Formula & Space group & Case & Method & Remark & Result \\
\hline
pristine Mo(110) & - & ordered monolayer of the sulfonic acid C18H38O3S (R-SO3H → RSO3* + ½ H2, R = octadecyl), areal density 4.09 nm⁻², 2-molecule supercell & BEEF-vdW on rev-vdW-DF2 geometries & this kind of calculation missed its lab check; such changes were mostly too negative & work function shift ΔΦ on coating -2.74 eV \\
α-quartz SiO2(0001) with 9.7 geminal silanols per nm² & - & ordered monolayer of the aminosilane C16H21NSi (O-H* + R-SiMe2(NMe2) → O-SiMe2R* + HNMe2, R = biphenyl-4-yl), 2.44 molecules per nm², 2 per cell & optB88-vdW on rev-vdW-DF2 geometries & not checked against measurements; includes a rearrangement of the surface & grafting energy per molecule from the vapour onto the ungrafted surface (favourable when negative) -1.36 eV \\
oxygen vacancy occupied by one hydrogen atom in low-density amorphous InGaZnO₄ (ρ = 5.24 g/cm³) & - & H bound to Zn/In at 1.68/1.90 Å, q = 0, no O closer to H than the one at 2.78 Å & r2SCAN & a learned potential made the glass & q_Bader(H) -0.38 e \\
hexagonal wurtzite Al₀.₆₇Sc₀.₃₃N having Mg on 12.5% of its cation sites and compensating vacancies on 4.17% of its N sites & - & zero stress, one Al₂₆Sc₁₆Mg₆N₄₆ special quasirandom structure (SQS) & PBEsol & - & stiffened longitudinal acoustic velocity along c 7.73 km/s \\
outward hopping of atomic fluorine at Si-terminated tetragonal MoSi₂(112) & - & 4 F adatoms per cell (4.8 nm⁻²), the most weakly bound one resurfacing from its preferred site at most 2.15 Å deep to its preferred surface site while the rest remain adsorbed & rev-vdW-DF2 & not checked against measurements; a host atom moved far off its site; only for the fall into a nearer minimum, so the whole way out may be far slower; the saddle leads to a state with a displaced host atom & pre-exponential factor k0 of the rate coefficient at 300 °C 2.2e+13 s⁻¹ \\
polar orthorhombic Pca21 phase of HfO₂ in which aluminum replaces 12.5% of the cations, filling consecutive cation planes normal to c one at a time, and 3.12% of the oxygen atoms are removed for charge balance & - & zero stress, Hf₂₈Al₄O₆₂ supercell, homogeneous switching with the polar and spacer layers exchanging roles & r²SCAN+rVV10 & this method missed its lab check; real films switch at far lower fields & intrinsic coercive field from max. dE/dP along the path, forward switching 9.1 MV/cm; intrinsic coercive field from the maximum slope of the switching path, backward 5.4 MV/cm \\
m-hafnium dioxide & - & Ir atom occupying a Hf lattice site, total magnetization (μB): 1 for q = 0, 0 for q = -1 & HSE06 & such values missed their lab check & emission FWHM at 0 K for electron capture in charge state 0 0.51 eV \\
clean α-Al₂O₃(0001) & - & surface Al atom (bonded to 3 O, and to N of the adsorbate; 0.3 Å above the adsorbate-free surface's top heavy atom; one of 3 alike) beside intact adsorbed W(NtBu)2(NMe2)2, coverage 0.73 × 10¹⁴ cm⁻² & HSE06 ΔSCF on r²SCAN+rVV10 geometries & its lab check passed, but had no case like this & aluminum 2p3/2 core-electron binding energy shift (ΔCEBE) from the same level in the substrate -0.44 eV \\
GaCl₃ on Ir(111) precovered with 0.25 ML O in fcc sites, (2×2) cell & - & coverage 0.98 × 10¹⁴ cm⁻², molecular state & vdW-DF2 & not checked against measurements; counts from the monomer, though the vapour can be largely dimers; at best metastable, as a reacted form is lower in r2SCAN+rVV10 & Ead (negative values indicate attraction to the surface) -1.21 eV \\
Ru_Pd defect 3.9 Å below the Pd(100) surface & - & - & r²SCAN+rVV10 on rescaled rev-vdW-DF2 geometries & the same calculation in rev-vdW-DF2 missed its lab check on pure metals & E_f(Ru_Pd) with respect to solid Ru and Pd 0.48 eV \\
amorphous Si3N4 & - & one Ne atom, at one cell's bottleneck, in a ring of 6 Si and 6 N atoms, centred 1.69 Å from the nearest atom of the undisturbed glass, closest contact Ne to N 2.15 Å & r²SCAN on r²SCAN+rVV10 geometries & not checked against measurements; a learned potential made the glass; bonds of the glass change; the top is approximate, as no saddle converged & Ea for permeation (highest transition state on the easiest route through the glass vs. the free gas) 4.57 eV; diffusion barrier (highest point on the lowest-barrier path through the glass, relative to the lowest-energy site) 4.29 eV \\
gas-phase reaction TeHPh → Te + C6H6 & - & - & PBE0-D3(BJ) & - & transition-state imaginary wavenumber (magnitude) 822 1/cm; d(Te-H) of the breaking bond in the transition state 1.775 Å; d(Te-C) of the breaking bond in the transition state 2.230 Å; d(C-H) of the forming bond in the transition state 1.381 Å \\
one Cu atom on free-standing pristine monolayer 1H-MoSe2 & - & where it lands, in a periodic sheet of 81 atoms & r²SCAN+rVV10 & - & energy of the highest occupied state referenced to the atom-side vacuum level -4.27 eV; absolute LUMO level on the vacuum scale, atom side -3.96 eV \\
bare Ru(0001) surface & - & reaction Hf(NMe2)4 → Hf(NMe2)3* + NMe2* (Hf(NMe2)4 = tetrakis(dimethylamido)hafnium) at a full inhibitor layer of butanethiol (bound by BuSH → C4H9S* + ½ H2; 5.7 per nm²), less one molecule per cell,, slab cell with a surface area of 1.57 nm² & optB88-vdW//r²SCAN+rVV10 & not checked against measurements; from a constrained structure, not a true saddle & apparent activation energy relative to the separated reactants 4.19 eV; activation barrier relative to the adsorbed state 5.12 eV; ΔETS = ETS(with inhibitor) − ETS(without inhibitor), best site on each surface 6.75 eV \\
gaseous TiOBr⁺ & - & cation of: bromooxotitanium & ωB97M-V//ωB97X-D3(BJ) & - & spin multiplicity of the ground state 1 \\
surface-bound SiCl₂CH₃ on silicon-terminated C54-TiSi₂(111) & - & - & optB88-vdW//rev-vdW-DF2 & the same calculation in rev-vdW-DF2 missed its lab check & energy of formation from CH₄(g), SiH₄(g), HCl(g) and H₂(g) -2.26 eV \\
solid Ga2(C11H19N2)(OMe)(Me)4 (C11H19N2 has SMILES CC(C)(C)c1cc(C(C)(C)C)[n-]n1) & - & molecular crystal, space group P21/c, 4 formula units per primitive cell & rev-vdW-DF2 & this method missed its lab check on differences between like compounds; this functional's sublimation energies depend on the pseudopotentials & static sublimation energy without vibrational contributions 127.4 kJ/mol; estimated sublimation enthalpy ΔH_sub at 298 K (static ΔE_sub − 2RT) 122.5 kJ/mol; negative of the intermolecular contribution to the lattice energy (−U_inter) 132.3 kJ/mol; molecular relaxation energy (gas-phase minimum minus isolated molecule at its crystal geometry) -4.9 kJ/mol \\
Ga₂Mg & Pbam, No. 55 & at the r2SCAN equilibrium geometry, lattice constants ordered c < a < b & HSE06 + Boltzmann transport with a constant relaxation time & the same calculation in r2SCAN missed its lab check on Hall coefficients for a constant mean free path; so anisotropic that a polycrystal's value can lie far from the mean & 295 K ordinary Hall coeff. (low field, B along a, − for electrons, + for holes) 1.09 ×10⁻¹⁰ m³/C; initial slope dρ_H/dB of the ordinary Hall resistivity for B ∥ b at 295 K (negative if electron-like) -0.181 ×10⁻¹⁰ m³/C; weak-field ordinary Hall constant at 295 K for a c-axis field (positive if hole-like) 7.39 ×10⁻¹⁰ m³/C; direction-averaged initial slope dρ_H/dB of the ordinary Hall resistivity at 295 K (negative if electron-like) 2.77 ×10⁻¹⁰ m³/C \\
interstitial H in amorphous In-Ga-Zn-O with an In:Ga:Zn atomic ratio of 1:2:1 & - & defect charge -1, In–H bond of 1.75 Å, H to nearest O 2.51 Å & r2SCAN & a learned potential made the glass; this method's wavenumbers just missed their lab check & ω_max of H (harmonic) 1719 1/cm; q_Bader(H) -0.41 e \\
Ge(100)-(2×1), with one H on each dimer atom & - & reaction Ge-H* + HfCl4 → Ge-Cl* + HfHCl3 (ligand's swap with surface hydrogen), 1.28 nm² cell & transition-state theory on rev-vdW-DF2//r²SCAN+rVV10 & not checked against measurements; the products lie above the transition state & log rate (base 10, s⁻¹ per free site) with the gas at 1 Torr as the initial state, at 100 °C -8.5; log rate (base 10, s⁻¹ per free site) with the gas at 1 Torr as the initial state, at 200 °C -6.5; log rate (base 10, s⁻¹ per free site) with the gas at 1 Torr as the initial state, at 300 °C -5.2; log rate (base 10, s⁻¹ per free site) with the gas at 1 Torr as the initial state, at 400 °C -4.3; base-10 logarithm of the rate constant (s⁻¹) at 100 °C, with the adsorbed state as the initial state -2.4; base-10 logarithm of the rate constant (s⁻¹) at 200 °C, with the adsorbed state as the initial state 0.7 \\
MgO & Fm-3m & H on O's site, charge +1 & r2SCAN & - & distance of the hydrogen atom from its nominal lattice position 0.00 Å \\
Al–N(CH₃)₂ bond cleavage, Al(N(CH₃)₂)* → Al* + N(CH₃)₂*, on Al/Co-terminated CoAl (110) & - & - & r²SCAN+rVV10//rev-vdW-DF2 & this method puts whole depositions too far uphill; the slab's lower magnetic state isn't used & ΔEr (each adsorbed species calculated separately) 0.63 eV \\
SiHBr₂_ads → SiBr₂_ads + H_ads on silicon-terminated NbSi₂(10-12) & - & - & harmonic transition-state theory on optB88-vdW//rev-vdW-DF2 & the same calculation in rev-vdW-DF2 missed its lab check on barriers & log10 kf(200 °C) in s⁻¹ 10.9; log10 kf(300 °C) in s⁻¹ 11.3; log10 kf(400 °C) in s⁻¹ 11.6; log10(k_rev/s⁻¹) at 300 °C, per site at unit coverages 8.9 \\
non-crystalline Ga-Zn oxide of metal composition Ga:Zn = 2:1 & - & Zn atom (neighbours O at 1.89, 1.94 and 1.98 Å; nearest metal Ga at 2.80 Å; 1.93 Å from the defect) at an O vacancy (charge +1; the missing O was bonded to 2 Ga and 1 Zn; nearest metals Zn at 1.9 Å, Ga at 2.1 Å, Ga at 2.3 Å, Ga at 3.5 Å and Zn at 3.8 Å) & LAK on r²SCAN geometries & a learned potential made the glass; this form is never the stable one in HSE06 & s-channel spin population in the atom's projector augmented-wave sphere 0.027 electrons; p-electron spin moment of the atom within its PAW sphere 0.041 electrons; local d spin magnetization in the PAW sphere 0.019 electrons \\